DFT results

DFT-r2SCAN run on (10-12)[1-210] symmetric tilt grain boundary in AlB2-type TiB2 (remark: not checked against measurements) finished: ideal work of separation = 4.14 J/m²